Computed values

At the one-shot HSE06 on r2SCAN+rVV10 orbitals and geometries level, a vacuum-separated ZrO2 (101) slab containing 8 cation planes and constructed from the non-centrosymmetric orthorhombic structure (space group Pca2_1) (polar c axis, bare surfaces) (remark: this method missed its lab check; it may have no barrier to the lower form; only metastable; the k-mesh can miss a band edge) shows an ionisation energy (from the bulk band edge, polarization's positive face) of 6.69 eV and an ionisation energy (from the bulk band edge, polarization's negative face) of 8.37 eV.

According to r2SCAN+rVV10, a vacuum-separated HfO2 (101) slab containing 6 cation planes and constructed from the non-centrosymmetric orthorhombic structure (space group Pca2_1) (polar axis along c, 1×2 supercell, 1 O²⁻ transferred from the negative to the positive surface per 73 Å²) (remark: the same calculation in HSE06 missed its lab check; the k-mesh can miss a band edge) has an ionisation energy (from the bulk band edge, polarization's positive face) of 7.02 eV and an ionisation energy (from the bulk band edge, polarization's negative face) of 6.75 eV.

At the r2SCAN+rVV10 level, a vacuum-separated Hf0.5Zr0.5O2 (100) slab containing 12 cation planes and constructed from the non-centrosymmetric orthorhombic structure (space group Pca2_1) (P_s along c, interleaved Hf and Zr atomic layers, nothing adsorbed) (remark: not checked against measurements; the k-mesh can miss a band edge) shows an ionisation energy (polarization's positive face) of 7.12 eV, an ionisation energy (polarization's negative face) of 7.58 eV, an electron affinity (polarization's positive face) of 3.51 eV, an electron affinity (polarization's negative face) of 3.97 eV and a calculated band gap (counting any surface states) of 3.6 eV.